Calculated properties

| crystal | space group | system | functional | remark | result |
|---|---|---|---|---|---|
| monoclinic HfO2 | P21/c | Sn on Hf's site next to interstitial Cu, charge +2, spin 1/2, about C1 symmetry, nucleus: O with 1 Cu at 1.91 Å and 3 Hf at 2.15 to 2.21 Å, 1.91 Å from the atom with the most spin | r²SCAN on HSE06 geometries | in a test radical the isotropic part was over 25% off the all-electron value | isotropic hyperfine interaction with the oxygen-17 nucleus -43.4 MHz; ¹⁷O anisotropic hfi parameter (A∥ − a)/2 -18.5 MHz |
| HfZrO4 | Pc | N on O's site next to Y on Zr's site, polar orthorhombic phase, Hf and Zr in alternate (001) planes, charge +1, spin 1/2, on the O site with 2 Hf and 1 Zr at a mean 2.11 Å, about C1 symmetry, nucleus: O with 2 Hf at 2.06 to 2.24 Å, 1 Zr at 2.15 Å and 1 Y at 2.34 Å, 2.77 Å from the atom with the most spin | HSE06 | - | isotropic hyperfine interaction with the oxygen-17 nucleus -2.92 MHz; ¹⁷O anisotropic hfi parameter (A∥ − a)/2 -1.99 MHz; oxygen-17 quadrupole coupling constant (QCC) 1.28 MHz; EFG asymmetry (V<sub>xx</sub> − V<sub>yy</sub>)/V<sub>zz</sub> 0.84; spin density integrated over the atom's Voronoi cell 0.009 electrons; p-orbital spin population in the atom's PAW sphere 0.008 electrons |
| monoclinic Ga<sub>2</sub>O<sub>3</sub> | - | K<sub>Ga</sub> center, charge +2, spin 2, on the Ga site with 4 O at a mean 1.84 Å, about C1 symmetry, nucleus: O with 2 Ga at 1.85 to 1.87 Å and 1 K at 2.29 Å, 3.77 Å from the atom with the most spin | r²SCAN on HSE06 geometries | a lower, rearranged state exists; the ground state is unsure; in a test radical the isotropic part was over 25% off the all-electron value | isotropic hyperfine interaction with the oxygen-17 nucleus -24.9 MHz; ¹⁷O anisotropic hfi parameter (A∥ − a)/2 -24.1 MHz |
| 4H-SiC | P63mc | P on C's site next to interstitial O, 4H polytype, charge 0, spin 1/2, on the quasi-cubic site of C, about C1 symmetry, nucleus: O with 1 P at 1.56 Å and 1 Si at 1.62 Å, part of the defect, 1.62 Å from the atom with the most spin | r²SCAN on HSE06 geometries | this charge is never the stable one; probably depends on the cell's size; sensitive to the k-mesh; in a test radical the isotropic part was over 25% off the all-electron value | isotropic hyperfine interaction with the oxygen-17 nucleus -48.3 MHz; ¹⁷O anisotropic hfi parameter (A∥ − a)/2 -1.21 MHz |